Hg-Cd compound Hg2Cd in I4/mmm, #139 by rev-vdW-DF2 → calculated E_gap 0.00 eV